Calculated properties

- C-type Y2O3, H_i-H_i complex, charge -1, spin 1/2, about C3 symmetry: DD-PBE0 on HSE06 geometries (remark: this charge is never the stable one) net spin magnetization summed over all H sites 0.63 electrons, net spin magnetization summed over all O sites 0.37 electrons, net spin magnetization summed over all Y sites 0.00 electrons
- ZrSiO4 [I4_1/amd], H_i-Vac_O complex, charge 0, spin 1/2, about Cs symmetry: r2SCAN on HSE06 geometries (remark: this charge is never the stable one) net spin magnetization summed over all H sites 0.14 electrons, net spin magnetization summed over all O sites 0.17 electrons, net spin magnetization summed over all Si sites 0.06 electrons, net spin magnetization summed over all Zr sites 0.63 electrons